Calculated properties

bare molybdenum(110), tetrakis(dimethylamido)zirconium adsorbed, A = 1.12 nm², P = 10 Pa
functional: transition-state theory on rev-vdW-DF2//r2SCAN+rVV10
remark: this method missed its lab check on desorption; crowded by its periodic images
log10 of the equilibrium fractional coverage by the intact molecule, ignoring reactions (250 °C): 0.0

wurtzite Al0.83Sc0.17N with O on 12.5% of the anion sites and compensating vacancies on 4.17% of the cation sites, stress-free, one quasi-random Al38Sc8N42O6 cell
functional: r2SCAN+rVV10
mean Born effective charge of O (perpendicular to c): -2.14 e
mean Born effective charge of O (along c): -2.41 e